formula  symmetry  system  method  remark  result
theta-aluminum(III) oxide  -  Mg_Al-V_Al associate  r²SCAN  Mg_Al–v_Al(-3) may not be converged; Mg_Al–v_Al can rearrange into a lower defect  E_bind (Mg_Al^{-} + V_Al^{2-} ⇌ (Mg_Al–V_Al)^{3-}, isolated defects minus complex) -0.54 eV
hexagonal lanthanum sesquioxide  -  Sr_La-H_i associate  HSE  the host may rearrange around Sr_La–H_i(+1); the host may rearrange around Sr_La(+1)  E_bind (Fermi level at the host's own trapped hole's level, isolated defects minus complex) 0.25 eV
HfZrO4  Pc  Sr on Hf's site next to Y on Zr's site, an ordered alloy  PBE0  the host may rearrange around Sr_Hf–Y_Zr(0); the host may rearrange around Sr_Hf(+1)  E_bind (Sr_Hf^{+} + Y_Zr^{-} ⇌ (Sr_Hf–Y_Zr)^{0}, isolated defects minus complex) 0.23 eV
beta-gallium sesquioxide  -  Ca_Ga-Zn_Ga associate  PBE0  the host may rearrange around Ca_Ga–Zn_Ga(+1)  E_bind (Ca_Ga^{0} + Zn_Ga^{+} ⇌ (Ca_Ga–Zn_Ga)^{+}, isolated defects minus complex) 0.23 eV
low quartz (silicon(IV) oxide)  -  B_Si-F_i associate  HSE  B_Si–F_i(-2) is lower with its parts further apart; B_Si–F_i can rearrange into a lower defect; F_i can rearrange into a lower defect  E_bind (B_Si^{-} + F_i^{-} ⇌ (B_Si–F_i)^{2-}, isolated defects minus complex) -1.48 eV
monoclinic hafnium(IV) oxide  P21/c, #14  Sc_Hf-W_Hf associate  PBE0  -  E_bind (Sc_Hf^{0} + W_Hf^{2+} ⇌ (Sc_Hf–W_Hf)^{2+}, isolated defects minus complex) 0.17 eV; E_bind (Sc_Hf^{-} + W_Hf^{2+} ⇌ (Sc_Hf–W_Hf)^{+}, isolated defects minus complex) 0.57 eV; E_bind (Sc_Hf^{-} + W_Hf^{+} ⇌ (Sc_Hf–W_Hf)^{0}, isolated defects minus complex) 0.32 eV; E_bind (Sc_Hf^{-} + W_Hf^{0} ⇌ (Sc_Hf–W_Hf)^{-}, isolated defects minus complex) 0.07 eV; E_bind (Sc_Hf^{-} + W_Hf^{-} ⇌ (Sc_Hf–W_Hf)^{2-}, isolated defects minus complex) -0.13 eV
aluminium nitride (AlN)  -  Ca_Al-V_Al associate  r²SCAN  the host may rearrange around Ca_Al–v_Al(0); Ca_Al–v_Al can rearrange into a lower defect; v_Al can rearrange into a lower defect  E_bind (Ca_Al^{0} + V_Al^{0} ⇌ (Ca_Al–V_Al)^{0}, isolated defects minus complex) 0.82 eV
diamond cubic Si  Fd-3m  Al on Si's site next to interstitial Fe  HSE  -  E_bind (E_F at the VBM, isolated defects minus complex) 0.83 eV; E_bind (E_F at midgap, isolated defects minus complex) 0.66 eV; E_bind (E_F at the CBM, isolated defects minus complex) 0.25 eV; E_bind (neutral defects, isolated defects minus complex) 1.39 eV
bixbyite diindium trioxide  Ia-3, #206  Al_In-Mg_In associate  PBE0  -  E_bind (Al_In^{0} + Mg_In^{0} ⇌ (Al_In–Mg_In)^{0}, isolated defects minus complex) 0.15 eV; E_bind (Al_In^{0} + Mg_In^{-} ⇌ (Al_In–Mg_In)^{-}, isolated defects minus complex) -0.05 eV
monoclinic ZrO2  P21/c  Cl on O's site next to Y on Zr's site  r²SCAN  -  E_bind (Cl_O^{+} + Y_Zr^{-} ⇌ (Cl_O–Y_Zr)^{0}, isolated defects minus complex) 0.48 eV; E_bind (Cl_O^{0} + Y_Zr^{-} ⇌ (Cl_O–Y_Zr)^{-}, isolated defects minus complex) 0.38 eV
InGaZnO4  P2/m  Al on Zn's site next to a vacancy of Zn, an ordered alloy  HSE  the host may rearrange around Al_Zn–v_Zn(+2); a lower state of Al_Zn–v_Zn(+2) may be missing; the host may rearrange around v_Zn(+1); a lower state of v_Zn(+1) may be missing  E_bind (Al_Zn^{+} + V_Zn^{+} ⇌ (Al_Zn–V_Zn)^{2+}, isolated defects minus complex) 0.14 eV
gallium mononitride (GaN)  -  Ca_Ga-Zn_Ga associate  r²SCAN  -  E_bind (Ca_Ga^{0} + Zn_Ga^{-} ⇌ (Ca_Ga–Zn_Ga)^{-}, isolated defects minus complex) 0.34 eV; E_bind (Ca_Ga^{-} + Zn_Ga^{-} ⇌ (Ca_Ga–Zn_Ga)^{2-}, isolated defects minus complex) -0.47 eV
germanium (Ge)  -  In_Ge-S_Ge associate  HSE  -  E_bind (E_F at the VBM, isolated defects minus complex) 1.30 eV; E_bind (E_F at midgap, isolated defects minus complex) 1.22 eV; E_bind (neutral defects, isolated defects minus complex) 1.49 eV
rhombohedral perovskite lanthanum aluminium oxide  -  Mg_Al-V_Al associate  HSE  -  E_bind (Mg_Al^{-} + V_Al^{3-} ⇌ (Mg_Al–V_Al)^{4-}, isolated defects minus complex) -0.56 eV
alpha-quartz GeO2  P3121  N on O's site next to a vacancy of O  HSE  N_O–v_O(-1) has rearranged away from the named sites  E_bind (E_F at the CBM, isolated defects minus complex) 0.66 eV